Relaxed structures from a DFT study of an O vacancy near the interface of orthorhombic Hf0.5Zr0.5O2(100) on amorphous Al2O3

They can include metastable forms and reference structures, such as a clean host or a free molecule. Learned potentials proposed many of the starting structures, and made any amorphous part.

A periodic cell (Al54Hf25O180Zr25), relaxed in r2SCAN:
284
Lattice="11.3069 0 0 0.0483 11.343 0 0 0 24.4208" pbc="T T T"
O 7.113 3.967 0.012
O 6.197 1.6 0.073
O 1.393 3.43 0.123
O 3.617 8.198 0.122
O 7.51 8.71 0.122
O 4.49 10.784 0.088
O 4.691 4.485 0.216
O 8.622 6.129 0.155
O 10.084 10.088 0.377
O 9 2.185 0.5
O 11.135 6.461 0.501
O 1.825 11.005 0.515
Zr 6.429 11.104 0.94
Zr 4.14 6.395 1.047
Zr 1.909 1.677 1.113
Zr 8.864 4.255 1.137
Zr 11.103 8.326 1.23
Hf 5.539 3.046 1.448
Hf 1.079 5.076 1.39
Hf 9.881 0.625 1.544
Hf 7.548 7.22 1.502
Hf 3.254 9.751 1.467
O 3.786 1.825 1.785
O 8.173 10.957 1.962
O 10.658 4.052 2.057
O 1.551 8.613 2.061
O 5.931 6.169 2.22
O 9.442 7.929 2.41
O 0.423 1.144 2.485
O 7.31 3.415 2.543
O 2.793 5.646 2.506
O 5.097 10.22 2.466
O 6.067 1.222 2.693
O 3.868 8.006 2.731
O 1.639 3.402 2.759
O 8.372 5.675 2.79
O 10.579 10.278 2.858
O 0.375 6.422 3.083
O 7.098 8.544 3.107
O 2.652 10.938 3.131
O 9.399 1.77 3.214
O 4.876 3.941 3.207
Zr 4.356 0.647 3.724
Zr 8.808 9.665 3.709
Zr 11.155 2.9 3.771
Zr 2.116 7.439 3.784
Zr 6.593 5.134 3.861
Hf 7.563 1.848 4.068
Hf 3.074 4.091 4.103
Hf 9.886 6.375 4.067
Hf 5.33 8.662 4.088
Hf 0.809 10.905 4.097
O 3.174 2.027 4.617
O 0.946 8.868 4.644
O 7.717 11.123 4.62
O 10.008 4.343 4.653
O 5.445 6.622 4.69
O 0.15 1.286 5.127
O 2.417 5.829 5.114
O 9.22 8.101 5.087
O 4.692 10.398 5.123
O 6.943 3.534 5.179
O 5.804 1.31 5.368
O 1.314 3.558 5.397
O 8.098 5.838 5.379
O 3.558 8.134 5.382
O 10.367 10.378 5.434
O 8.843 2.023 5.829
O 4.351 4.293 5.832
O 11.134 6.571 5.805
O 6.628 8.856 5.806
O 2.09 11.086 5.839
Zr 1.954 1.793 6.408
Zr 8.752 4.089 6.414
Zr 4.232 6.37 6.407
Zr 11.012 8.637 6.405
Zr 6.512 10.91 6.394
Hf 9.984 0.62 6.727
Hf 5.5 2.88 6.745
Hf 0.966 5.149 6.72
Hf 7.77 7.426 6.713
Hf 3.265 9.702 6.746
O 6.089 6.257 7.247
O 3.792 1.715 7.297
O 10.589 3.981 7.298
O 1.543 8.586 7.293
O 8.322 10.822 7.31
O 0.46 1.111 7.74
O 2.734 5.663 7.7
O 7.267 3.413 7.766
O 9.529 7.953 7.765
O 5.057 10.203 7.806
O 6.154 1.156 8.041
O 8.462 5.673 7.993
O 3.91 7.957 8.004
O 10.655 10.205 8.039
O 1.62 3.389 8.051
O 9.405 1.767 8.491
O 4.903 3.982 8.488
O 0.38 6.29 8.45
O 7.169 8.509 8.459
O 2.692 10.806 8.508
Zr 6.634 5.165 9.019
Zr 2.129 7.386 9.013
Zr 4.398 0.583 9.059
Zr 11.117 2.865 9.06
Zr 8.849 9.716 9.09
Hf 0.83 10.82 9.305
Hf 7.611 1.856 9.427
Hf 3.105 4.001 9.365
Hf 9.891 6.397 9.359
Hf 5.39 8.584 9.412
O 5.375 6.542 9.827
O 3.193 1.964 9.943
O 0.934 8.81 9.919
O 10.075 4.37 10.005
O 7.712 11.175 9.977
O 2.457 5.726 10.226
O 0.196 1.19 10.315
O 7.02 3.59 10.361
O 9.305 8.118 10.423
O 4.745 10.335 10.524
O 8.067 5.894 10.556
O 10.306 10.442 10.645
O 5.739 1.356 10.73
O 1.309 3.478 10.726
O 3.526 8.069 10.67
O 6.789 8.896 11.017
O 8.888 2.017 11.181
O 4.364 4.227 11.228
O 11.12 6.611 11.186
O 2.108 10.912 11.209
Zr 1.878 1.554 11.549
Zr 4.107 6.274 11.637
Zr 8.622 4.168 11.671
Zr 11.067 8.762 11.66
Zr 6.519 10.869 11.719
Hf 0.787 5.047 11.896
Hf 7.887 7.425 11.972
Hf 3.398 9.542 12.129
Hf 10.01 0.614 12.192
Hf 5.332 2.743 12.236
O 5.918 6.833 12.345
O 10.444 4.114 12.673
O 2.339 5.947 12.694
O 8.444 10.683 12.723
O 3.428 1.97 12.777
O 1.509 8.54 12.804
O 0.385 1.636 12.953
O 7.097 3.396 12.987
O 8.325 5.719 13.12
O 9.678 8.094 13.141
O 11.116 10.357 13.137
O 6.114 0.924 13.234
O 5.208 9.803 13.201
O 3.823 7.711 13.432
O 7.39 8.262 13.846
O 9.424 1.97 13.937
O 1.369 3.875 13.897
Al 5.634 7.788 13.897
O 2.868 10.436 13.927
Al 10.97 2.982 13.968
Al 2.111 7.151 14.041
O 4.415 3.814 14.15
Al 8.679 9.512 14.097
Al 2.895 2.915 14.191
Al 1.199 9.901 14.216
Al 7.907 2.721 14.382
O 0.3 6.362 14.453
Al 10.18 7.35 14.744
Al 7.676 5.74 14.763
O 5.922 6.079 14.806
Al 6.385 0.328 14.863
Al 4.209 9.922 15.025
Al 4.433 5.203 15.216
O 2.739 5.829 15.266
O 1.585 8.398 15.308
O 7.78 10.558 15.284
O 8.091 4.139 15.433
Al 1.008 4.984 15.407
O 10.047 9.047 15.424
O 6.968 1.819 15.519
O 5.282 8.513 15.496
O 2.338 2.118 15.557
O 10.828 3.882 15.605
O 0.784 10.959 15.663
O 8.923 6.601 15.75
O 5.042 11.309 15.822
Al 1.65 0.91 16.503
O 3.255 9.849 16.564
Al 11.04 9.935 16.622
Al 9.384 3.997 16.659
O 4.424 4.906 16.974
Al 6.142 8.143 16.994
Al 2.236 8.535 16.97
Al 8.223 10.308 16.977
Al 7.32 1.999 17.208
O 1.19 5.234 17.245
O 9.073 2.331 17.266
O 7.879 8.628 17.34
O 6.66 6.457 17.424
O 9.832 10.892 17.47
Al 4.323 10.969 17.499
O 0.467 1.402 17.741
Al 8.568 6.882 17.679
O 7.302 0.302 17.771
O 2.781 0.614 17.844
Al 2.933 5.505 17.775
O 0.747 9.115 17.836
O 6.44 3.226 17.948
Al 5.94 4.869 17.897
O 3.101 7.284 17.888
O 5.375 9.408 17.924
O 8.987 5.08 17.997
Al 10.114 1.215 18.186
O 10.347 7.136 18.297
Al 0.212 5.822 18.613
O 5.032 0.221 19.045
Al 1.636 1.094 19.163
Al 0.064 8.308 19.337
Al 6.9 0.104 19.486
O 1.256 6.929 19.539
Al 5.018 9.302 19.612
O 1.632 2.826 19.736
O 5.788 4.989 19.66
O 7.964 6.823 19.721
O 10.151 2.104 19.76
O 10.825 4.72 19.793
Al 3.039 7.444 19.846
O 3.22 9.292 19.823
O 4.962 7.547 19.91
Al 9.021 5.143 19.967
O 0.513 11.19 19.976
O 8.729 0.165 20.071
Al 3.024 3.95 20.083
O 9.849 8.901 20.155
O 6.768 1.643 20.349
O 4.412 2.849 20.272
O 8.075 3.717 20.305
Al 6.279 6.497 20.34
Al 4.424 1.102 20.445
Al 0.054 3.179 20.41
Al 6.221 3.398 20.425
O 6.452 10.012 20.378
O 2.742 0.578 20.515
Al 8.559 1.987 20.635
Al 10.225 10.609 20.659
Al 2.033 10.291 20.761
O 0.869 8.919 20.962
Al 8.899 7.705 21.149
O 9.306 6.002 21.57
O 3.028 7.229 21.8
O 2.496 4.328 21.859
O 5 0.314 21.962
O 0.198 2.75 22.116
O 6.4 6.274 22.072
O 7.746 8.712 22.057
Al 6.325 10.318 22.12
O 6.177 3.536 22.25
O 8.711 2.085 22.402
O 0.461 6.371 22.429
Al 0.272 8.13 22.414
O 2.776 10.13 22.42
O 10.318 10.569 22.407
Al 2.124 5.915 22.609
O 5.293 8.919 22.569
Al 3.589 8.594 22.829
Al 1.799 3.007 22.864
O 9.871 7.998 22.912
Al 3.645 0.168 23.114
Al 6.582 7.795 23.118
Al 7.236 2.511 23.345
Al 10.058 6.011 23.292
O 2.737 1.631 23.371
Al 10.174 2.474 23.421
Al 6.032 4.991 23.389
Al 8.85 9.589 23.416
O 7.447 10.89 23.384
O 10.035 4.234 23.765
O 0.83 8.949 23.831
Al 0.261 10.691 23.823
O 11.149 1.105 24.228
O 2.426 5.853 24.34
O 5.915 6.692 24.329

A periodic cell (Al54Hf25O180Zr25, charge +1, net moment 1 μB), relaxed in r2SCAN:
284
Lattice="11.3069 0 0 0.0483 11.343 0 0 0 24.4208" pbc="T T T"
O 7.107 3.966 0.034
O 6.191 1.593 0.08
O 3.619 8.187 0.126
O 7.509 8.703 0.122
O 4.491 10.765 0.095
O 1.386 3.416 0.164
O 4.686 4.48 0.22
O 8.62 6.125 0.155
O 10.084 10.083 0.375
O 8.969 2.175 0.478
O 11.133 6.457 0.5
O 1.823 10.997 0.518
Zr 6.424 11.101 0.953
Zr 1.911 1.659 1.146
Zr 8.862 4.256 1.145
Zr 4.141 6.386 1.059
Zr 11.101 8.323 1.234
Hf 1.072 5.075 1.413
Hf 9.872 0.621 1.546
Hf 5.538 3.042 1.456
Hf 7.548 7.218 1.508
Hf 3.253 9.74 1.477
O 3.789 1.817 1.8
O 8.172 10.947 1.962
O 10.652 4.04 2.061
O 1.549 8.604 2.065
O 5.928 6.168 2.226
O 9.442 7.923 2.412
O 0.413 1.137 2.493
O 2.793 5.639 2.52
O 5.092 10.215 2.474
O 7.308 3.411 2.554
O 6.069 1.215 2.695
O 3.865 8 2.736
O 1.632 3.394 2.777
O 8.37 5.672 2.791
O 10.576 10.273 2.853
O 0.371 6.411 3.088
O 7.096 8.539 3.109
O 2.645 10.943 3.126
O 9.391 1.766 3.208
O 4.874 3.936 3.214
Zr 4.355 0.642 3.729
Zr 8.807 9.659 3.713
Zr 11.148 2.893 3.781
Zr 2.114 7.43 3.792
Zr 6.59 5.128 3.866
Hf 7.558 1.845 4.074
Hf 3.071 4.083 4.113
Hf 9.882 6.369 4.073
Hf 5.329 8.653 4.093
Hf 0.803 10.897 4.099
O 3.171 2.02 4.623
O 0.941 8.86 4.644
O 7.714 11.117 4.622
O 10.001 4.338 4.657
O 5.441 6.614 4.698
O 0.144 1.277 5.131
O 2.411 5.822 5.128
O 9.215 8.094 5.091
O 4.687 10.39 5.127
O 6.937 3.53 5.189
O 5.799 1.304 5.367
O 1.307 3.55 5.405
O 8.093 5.832 5.382
O 3.553 8.126 5.384
O 10.36 10.37 5.428
O 8.84 2.019 5.828
O 4.344 4.286 5.842
O 11.13 6.562 5.809
O 6.624 8.849 5.809
O 2.084 11.077 5.839
Zr 1.951 1.785 6.409
Zr 8.748 4.083 6.417
Zr 4.227 6.363 6.412
Zr 11.008 8.629 6.403
Zr 6.508 10.904 6.391
Hf 9.98 0.612 6.723
Hf 5.497 2.874 6.747
Hf 0.964 5.141 6.725
Hf 7.764 7.418 6.714
Hf 3.261 9.695 6.744
O 3.79 1.705 7.297
O 10.585 3.977 7.302
O 6.083 6.25 7.255
O 1.539 8.576 7.295
O 8.319 10.812 7.308
O 0.456 1.103 7.743
O 2.734 5.652 7.72
O 7.265 3.405 7.776
O 9.524 7.945 7.767
O 5.054 10.194 7.809
O 6.154 1.147 8.034
O 8.455 5.666 7.996
O 3.905 7.95 8.007
O 10.653 10.195 8.031
O 1.616 3.381 8.054
O 9.402 1.759 8.488
O 4.898 3.971 8.495
O 0.376 6.284 8.455
O 7.165 8.501 8.463
O 2.689 10.8 8.507
Zr 4.394 0.577 9.047
Zr 6.624 5.158 9.022
Zr 2.122 7.382 9.013
Zr 11.11 2.858 9.056
Zr 8.846 9.709 9.08
Hf 0.825 10.816 9.296
Hf 7.606 1.855 9.418
Hf 3.096 4.005 9.364
Hf 9.884 6.392 9.353
Hf 5.385 8.579 9.407
O 5.364 6.535 9.833
O 3.195 1.963 9.939
O 0.929 8.807 9.918
O 10.069 4.366 10.004
O 7.715 11.172 9.972
O 0.188 1.181 10.319
O 2.435 5.725 10.252
O 7 3.58 10.376
O 9.302 8.111 10.426
O 4.741 10.329 10.527
O 8.059 5.886 10.557
O 10.302 10.435 10.635
O 5.739 1.342 10.711
O 1.306 3.47 10.724
O 3.517 8.065 10.673
O 6.784 8.89 11.02
O 8.888 2.021 11.173
O 4.354 4.232 11.231
O 11.122 6.61 11.188
O 2.104 10.904 11.201
Zr 1.883 1.548 11.535
Zr 4.106 6.276 11.64
Zr 8.63 4.165 11.664
Zr 11.062 8.76 11.651
Zr 6.529 10.864 11.704
Hf 0.803 5.054 11.878
Hf 7.889 7.421 11.968
Hf 3.399 9.547 12.116
Hf 10.013 0.61 12.166
Hf 5.349 2.738 12.194
O 5.917 6.833 12.351
O 10.465 4.117 12.667
O 2.348 5.922 12.744
O 8.448 10.68 12.709
O 3.433 1.968 12.761
O 1.503 8.539 12.807
O 0.39 1.63 12.948
O 7.091 3.412 12.982
O 8.352 5.72 13.117
O 9.684 8.093 13.144
O 11.113 10.361 13.13
O 6.127 0.929 13.214
O 5.211 9.799 13.214
O 3.821 7.712 13.428
O 7.397 8.263 13.848
O 9.41 1.97 13.917
Al 10.954 2.957 13.946
O 1.37 3.864 13.935
Al 5.635 7.821 13.884
O 2.866 10.448 13.911
Al 2.109 7.187 14.024
O 4.421 3.787 14.142
Al 8.686 9.518 14.085
Al 2.9 2.884 14.189
Al 1.196 9.922 14.206
Al 7.902 2.731 14.37
O 0.315 6.376 14.479
Al 10.182 7.365 14.747
Al 6.403 0.339 14.842
Al 7.709 5.749 14.754
O 5.961 6.088 14.803
Al 4.221 9.955 15.004
Al 4.536 5.157 15.174
O 2.807 5.861 15.327
O 1.602 8.416 15.311
O 7.786 10.562 15.272
O 8.081 4.144 15.434
Al 0.903 4.935 15.369
O 10.048 9.054 15.422
O 6.977 1.826 15.514
O 5.26 8.514 15.495
O 2.358 2.094 15.563
O 10.78 3.852 15.601
O 0.78 10.963 15.667
O 8.939 6.604 15.76
O 5.066 11.33 15.809
Al 1.657 0.903 16.519
O 3.249 9.942 16.539
Al 11.013 9.96 16.619
Al 9.348 3.986 16.676
O 4.419 4.928 16.964
Al 6.138 8.152 16.987
Al 2.215 8.665 16.965
Al 8.205 10.316 16.969
Al 7.301 2.002 17.208
O 1.187 5.245 17.191
Al 2.892 5.792 17.156
O 9.054 2.331 17.302
O 7.876 8.631 17.335
O 6.642 6.466 17.441
O 9.809 10.906 17.464
Al 4.345 11.01 17.488
Al 8.566 6.888 17.687
O 7.274 0.302 17.762
O 0.462 1.39 17.759
O 3.094 7.379 17.822
O 0.727 9.153 17.845
O 2.798 0.651 17.866
O 6.417 3.243 17.927
Al 5.919 4.883 17.919
O 5.367 9.423 17.905
O 8.982 5.089 18.001
Al 10.1 1.209 18.217
O 10.372 7.127 18.307
Al 0.247 5.82 18.604
O 5.035 0.203 19.065
Al 1.639 1.104 19.173
Al 0.076 8.302 19.341
Al 6.92 0.108 19.487
O 1.318 6.909 19.509
Al 5.027 9.335 19.598
O 1.653 2.868 19.732
O 5.735 4.986 19.682
O 7.957 6.825 19.721
O 10.172 2.129 19.776
O 10.845 4.733 19.781
O 3.223 9.322 19.812
Al 3.047 7.491 19.855
O 4.949 7.56 19.882
O 8.764 0.186 20.022
Al 9.031 5.157 19.961
O 0.523 11.194 19.992
O 9.859 8.899 20.157
O 6.789 1.647 20.341
O 4.441 2.82 20.308
O 8.076 3.734 20.294
Al 3.045 3.856 20.253
Al 6.265 6.504 20.34
Al 0.064 3.203 20.427
O 6.477 10.011 20.373
O 2.737 0.6 20.535
Al 4.434 1.071 20.468
Al 6.243 3.402 20.456
Al 8.573 2.006 20.631
Al 10.231 10.609 20.658
Al 2.032 10.302 20.772
O 0.89 8.895 20.947
Al 8.901 7.706 21.156
O 9.315 6.001 21.565
O 3.038 7.228 21.799
O 2.512 4.316 21.928
O 5.007 0.293 21.973
O 0.215 2.76 22.125
O 6.393 6.27 22.069
O 7.744 8.708 22.059
Al 6.34 10.301 22.124
O 6.204 3.526 22.269
O 8.726 2.085 22.392
O 0.467 6.372 22.42
Al 0.269 8.132 22.413
O 2.78 10.128 22.421
O 10.328 10.561 22.403
Al 2.127 5.931 22.637
O 5.296 8.909 22.563
Al 3.595 8.594 22.84
Al 1.789 2.995 22.925
O 9.87 7.995 22.908
Al 3.649 0.161 23.131
Al 6.583 7.785 23.123
Al 10.059 6.008 23.299
O 2.746 1.626 23.39
Al 7.274 2.498 23.386
Al 10.175 2.471 23.424
Al 6.036 4.984 23.401
Al 8.848 9.585 23.426
O 7.457 10.888 23.384
O 10.035 4.229 23.767
O 0.832 8.946 23.828
Al 0.262 10.688 23.829
O 11.144 1.105 24.232
O 5.916 6.682 24.332
O 2.419 5.849 24.36

A periodic cell (Al54Hf25O180Zr25, charge +2), relaxed in r2SCAN:
284
Lattice="11.3069 0 0 0.0483 11.343 0 0 0 24.4208" pbc="T T T"
O 7.105 3.959 0.028
O 6.156 1.592 0.065
O 3.61 8.168 0.131
O 7.547 8.658 0.111
O 4.484 10.759 0.105
O 4.69 4.469 0.207
O 8.633 6.099 0.156
O 1.316 3.363 0.275
O 10.105 10.047 0.378
O 8.941 2.149 0.477
O 11.145 6.441 0.475
O 1.817 10.982 0.523
Zr 6.419 11.116 0.97
Zr 4.138 6.362 1.054
Zr 1.919 1.606 1.224
Zr 8.857 4.239 1.155
Zr 11.109 8.292 1.244
Hf 1.062 5.074 1.442
Hf 5.539 3.048 1.462
Hf 7.551 7.198 1.515
Hf 3.258 9.725 1.489
Hf 9.866 0.602 1.556
O 3.801 1.822 1.814
O 8.172 10.925 1.954
O 10.636 4.059 2.087
O 1.551 8.607 2.071
O 5.919 6.154 2.222
O 9.445 7.91 2.413
O 0.395 1.129 2.516
O 2.79 5.638 2.519
O 5.092 10.216 2.481
O 7.306 3.41 2.554
O 6.079 1.212 2.688
O 3.864 8.001 2.739
O 1.619 3.392 2.817
O 8.361 5.664 2.796
O 10.566 10.271 2.859
O 0.366 6.429 3.07
O 7.093 8.527 3.102
O 2.635 10.983 3.099
O 9.383 1.765 3.199
O 4.869 3.934 3.215
Zr 4.362 0.647 3.738
Zr 8.8 9.652 3.717
Zr 11.135 2.893 3.803
Zr 2.117 7.431 3.8
Zr 6.582 5.128 3.875
Hf 7.56 1.846 4.081
Hf 3.07 4.08 4.127
Hf 9.876 6.367 4.076
Hf 5.331 8.652 4.096
Hf 0.795 10.895 4.109
O 3.174 2.02 4.631
O 0.944 8.863 4.644
O 7.712 11.118 4.616
O 10 4.342 4.67
O 5.439 6.616 4.698
O 0.137 1.276 5.141
O 2.406 5.821 5.128
O 9.212 8.091 5.09
O 4.682 10.391 5.125
O 6.935 3.531 5.192
O 5.798 1.306 5.363
O 1.304 3.546 5.421
O 8.09 5.832 5.383
O 3.552 8.126 5.382
O 10.358 10.368 5.43
O 8.842 2.022 5.825
O 4.346 4.29 5.843
O 11.132 6.565 5.8
O 6.626 8.852 5.803
O 2.084 11.079 5.832
Zr 1.949 1.784 6.416
Zr 8.743 4.087 6.424
Zr 4.223 6.364 6.416
Zr 11.005 8.628 6.404
Zr 6.506 10.905 6.392
Hf 9.979 0.613 6.726
Hf 5.495 2.875 6.75
Hf 0.958 5.143 6.729
Hf 7.759 7.419 6.715
Hf 3.259 9.697 6.742
O 3.789 1.71 7.296
O 10.578 3.984 7.311
O 6.079 6.252 7.255
O 1.538 8.579 7.289
O 8.316 10.815 7.303
O 0.454 1.104 7.749
O 2.729 5.653 7.718
O 7.262 3.407 7.781
O 9.519 7.947 7.764
O 5.052 10.196 7.805
O 6.153 1.148 8.028
O 8.448 5.668 7.998
O 3.902 7.952 8
O 10.65 10.198 8.028
O 1.61 3.382 8.057
O 0.369 6.293 8.449
O 9.398 1.763 8.486
O 4.896 3.973 8.495
O 7.162 8.506 8.46
O 2.685 10.803 8.499
Zr 4.389 0.583 9.042
Zr 6.617 5.161 9.024
Zr 2.115 7.39 9.005
Zr 11.107 2.86 9.059
Zr 8.844 9.716 9.073
Hf 9.877 6.4 9.347
Hf 0.822 10.825 9.294
Hf 7.601 1.862 9.414
Hf 3.092 4.006 9.362
Hf 5.38 8.584 9.398
O 5.358 6.542 9.829
O 3.189 1.964 9.935
O 0.921 8.814 9.911
O 10.083 4.379 10.016
O 7.712 11.178 9.966
O 2.422 5.729 10.245
O 0.179 1.187 10.326
O 6.995 3.585 10.381
O 9.29 8.12 10.422
O 4.735 10.334 10.522
O 8.058 5.888 10.557
O 10.294 10.444 10.627
O 5.738 1.347 10.699
O 1.308 3.469 10.721
O 3.505 8.071 10.655
O 6.771 8.896 11.021
O 8.887 2.034 11.171
O 4.349 4.243 11.225
O 11.114 6.627 11.173
O 2.092 10.91 11.191
Zr 1.882 1.555 11.538
Zr 4.096 6.284 11.627
Zr 11.049 8.77 11.637
Zr 8.636 4.17 11.666
Zr 6.528 10.873 11.691
Hf 0.791 5.069 11.843
Hf 7.879 7.425 11.96
Hf 3.393 9.556 12.092
Hf 10.012 0.621 12.155
Hf 5.355 2.751 12.174
O 5.912 6.832 12.345
O 3.442 1.981 12.744
O 10.484 4.133 12.678
O 2.329 5.908 12.737
O 8.442 10.684 12.695
O 1.487 8.543 12.797
O 0.384 1.637 12.95
O 7.088 3.429 12.975
O 8.362 5.732 13.115
O 9.677 8.101 13.143
O 11.095 10.364 13.125
O 6.134 0.944 13.201
O 5.205 9.815 13.212
O 3.81 7.725 13.385
O 9.403 1.995 13.923
Al 5.619 7.836 13.864
O 7.39 8.262 13.855
O 2.853 10.459 13.884
Al 10.954 2.964 13.955
O 1.388 3.823 14.024
Al 2.106 7.194 13.997
Al 8.685 9.522 14.066
Al 2.927 2.849 14.208
O 4.432 3.779 14.158
Al 1.187 9.917 14.178
Al 7.888 2.75 14.367
O 0.313 6.385 14.487
Al 7.694 5.78 14.739
Al 10.173 7.365 14.74
Al 6.413 0.353 14.822
O 5.95 6.112 14.799
Al 4.221 9.987 14.963
Al 4.543 5.161 15.164
O 2.839 5.915 15.278
O 1.607 8.421 15.299
O 7.797 10.58 15.254
O 8.03 4.172 15.426
Al 0.882 4.942 15.372
O 10.028 9.05 15.432
O 6.966 1.838 15.513
O 2.488 1.953 15.549
O 5.221 8.525 15.475
O 10.75 3.89 15.616
O 0.766 10.937 15.649
O 8.94 6.6 15.769
O 5.096 11.324 15.807
Al 1.738 0.796 16.496
O 3.213 10.019 16.496
Al 11.002 9.953 16.613
Al 9.303 4.053 16.651
Al 6.133 8.164 16.946
Al 2.212 8.713 16.938
Al 8.217 10.33 16.94
O 4.393 4.978 16.978
Al 2.898 5.901 17.061
Al 7.285 2.024 17.203
O 1.237 5.26 17.185
O 9.039 2.379 17.251
O 7.871 8.655 17.328
O 6.634 6.495 17.425
O 9.815 10.931 17.462
Al 4.37 11.001 17.469
O 0.501 1.347 17.699
Al 8.55 6.91 17.691
O 7.307 0.318 17.773
O 3.085 7.443 17.817
O 2.827 0.623 17.921
O 6.402 3.259 17.941
Al 5.914 4.912 17.908
O 0.729 9.168 17.854
O 5.338 9.405 17.874
O 8.921 5.111 18.008
Al 10.127 1.274 18.083
O 10.402 7.102 18.315
Al 0.277 5.793 18.606
O 5.058 0.113 19.075
Al 1.634 1.123 19.127
Al 0.1 8.273 19.333
Al 7.005 0.037 19.489
O 1.375 6.855 19.516
O 1.545 2.89 19.639
Al 5.032 9.396 19.575
O 10.143 2.062 19.714
O 10.807 4.713 19.747
O 5.772 5.046 19.663
O 7.959 6.869 19.718
O 3.227 9.428 19.819
Al 9.005 5.163 19.942
Al 3.028 7.595 19.897
O 4.91 7.613 19.895
O 8.739 0.133 20.135
O 0.64 11.244 20.073
O 9.906 8.906 20.153
O 6.734 1.606 20.32
O 4.546 2.849 20.273
O 8.095 3.693 20.273
Al 6.254 6.568 20.335
Al 11.292 3.182 20.406
Al 6.274 3.469 20.428
O 6.504 9.971 20.379
Al 4.736 1.098 20.473
O 2.863 0.99 20.617
Al 8.553 1.958 20.628
Al 2.913 2.935 20.713
Al 10.267 10.612 20.676
Al 2.036 10.323 20.815
O 0.945 8.865 20.933
Al 8.927 7.708 21.159
O 9.308 5.985 21.55
O 3.038 7.207 21.806
O 5.073 0.27 22.003
O 2.461 4.126 21.976
O 0.155 2.703 22.104
O 6.402 6.279 22.056
O 7.765 8.711 22.066
Al 6.397 10.253 22.141
O 6.217 3.534 22.248
O 8.687 2.058 22.383
O 0.49 6.314 22.391
Al 0.313 8.083 22.411
O 2.819 10.169 22.405
O 10.384 10.553 22.407
Al 2.147 5.842 22.61
O 5.31 8.895 22.582
O 9.901 7.973 22.876
Al 3.604 8.591 22.856
Al 3.692 0.193 23.143
Al 1.633 2.945 23.066
Al 6.602 7.767 23.134
Al 10.061 5.973 23.292
O 2.724 1.63 23.391
Al 10.115 2.425 23.435
Al 7.25 2.493 23.387
Al 6.044 4.985 23.396
Al 8.868 9.559 23.449
O 7.483 10.867 23.416
O 10.032 4.192 23.76
O 0.869 8.921 23.813
Al 0.28 10.664 23.843
O 11.132 1.087 24.236
O 2.42 5.783 24.338
O 5.919 6.665 24.329
